Within DFT-PBEsol, Pb2SnTiO6 (Fm-3m) is found to have an electron effective mass of 0.28 electron masses.
Within DFT (LDA), Rb2SnCl6 (rubidium hexachlorostannate) (P4/mnc) is found to have an electron effective mass of 0.60 electron masses.
Within DFT-r2SCAN, K2P4S7 (C2/c) is found to have an electron effective mass of 0.93 electron masses.
BaNa2S2 (P-3m1) was studied in r2SCAN+D3(BJ), where its electron effective mass equals 0.66 electron masses.
GeHf2PdPtSi (Pmm2) was studied in DFT-PBEsol, where its electron effective mass equals 0.70 electron masses.
Within DFT (LDA), NiO2 (R-3m) (+2.4% biaxial strain in the (0001) plane) (remark: doubtful) is found to have an electron effective mass of 1.03 electron masses.
Rb2MoO4 (rubidium molybdate) (Fd-3m) was studied in DFT-PBE (remark: doubtful), where its electron effective mass equals 3.48 electron masses.
Within DFT-r2SCAN, SnGeSeTe (R3m) is found to have an electron effective mass of 0.23 electron masses.
KCaCO3F (P-6m2) was studied in vdW-DF-cx, where its electron effective mass equals 0.62 electron masses.
C5Hf2Si3 (R3m) was studied in DFT-PBE, where its electron effective mass equals 0.74 electron masses.
Within DFT-PBE, H2TaNbO6 (R3) is found to have an electron effective mass of 0.72 electron masses.
As2Ga5P2Sb (Cm) was studied in DFT-PBEsol, where its electron effective mass equals 0.05 electron masses.
Al4MgO8Zn (F-43m) (biaxial ε∥ = +1.5%, (001) plane) was studied in DFT-PBE, where its electron effective mass equals 0.35 electron masses.
GaInMgO4 (R3m) (under 7.5 GPa pressure) was studied in DFT-PBEsol, where its electron effective mass equals 0.26 electron masses.
Within DFT-r2SCAN, MgSc2HfO6 (Imm2) is found to have an electron effective mass of 0.95 electron masses.
In the lab, In2O3 (Ia-3) shows an electron mass of 0.3 m_e (density-of-states). Within DFT-PBEsol, In2O3 (indium oxide) (C2/m) is found to have an electron effective mass of 0.15 electron masses.
Within r2SCAN+D4, AlCdInO4 (R3m) (+2% [11-20] uniaxial strain) (remark: doubtful: the differences between the cells may be largely numerical noise or rounding) is found to have an electron effective mass of 0.26 electron masses.
Within DFT-PBE, Ba3O9Ti2Zr (Amm2) (-1% [100] uniaxial strain) is found to have an electron effective mass of 0.84 electron masses.
BaPbHfZrO6 (Pmmm) (+2% uniaxial strain along [010]) was studied in DFT-PBEsol (remark: doubtful), where its electron effective mass equals 0.67 electron masses.
Within PBE+D3(BJ), CdHg2S5Zn2 (Imm2) (ε_biax = +1.5% in the (010) plane, all other strains zero) is found to have an electron effective mass of 0.08 electron masses.
Ba8H2OP4 (I4/mmm) was studied in revPBE+D3(BJ), where its electron effective mass equals 0.21 electron masses.
Within MS2, SnGeSe4 (I-4) (+1.5% biaxial strain in the (001) plane) is found to have an electron effective mass of 0.31 electron masses.
LaLuAl2O6 (R32) (+1.2% biaxial strain in the (0001) plane) was studied in rSCAN, where its electron effective mass equals 1.62 electron masses.
defect chalcopyrite HgGa2Se4 (I-4) (-3% biaxial strain in the (110) plane) was studied in PBE+D3(BJ), where its electron effective mass equals 0.11 electron masses.
A sheet of Hf2ZrS6 was studied in DFT-PBEsol (remark: doubtful), where its electron effective mass equals 0.43 electron masses.
Within DFT (LDA), GeO7SiY2 (Cm) is found to have an electron effective mass of 0.47 electron masses.
InN5Sc2Y2 (R3m) (biaxial ε∥ = +0.5%, (0001) plane) was studied in DFT-PBEsol, where its electron effective mass equals 0.34 electron masses.
3R-copper aluminum oxide was studied in SCAN, where its electron effective mass equals 0.72 electron masses.
BaFI (P4/nmm) (keeping the BaFBr lattice) was studied in DFT-r2SCAN, where its electron effective mass equals 0.43 electron masses.
YScO3 (P2/m) (+1% biaxial strain in the (001) plane, other dimensions held) was studied in DFT-PBE, where its electron effective mass equals 1.38 electron masses.
Within PBE+D3, Al2GaIn3N6 (Cm) is found to have an electron effective mass of 0.13 electron masses.
Within DFT-PBEsol, Cd3HgS2Se2 (Pmm2) (remark: doubtful: the gap is so narrow that the bands may be inverted) is found to have an electron effective mass of 0.04 electron masses.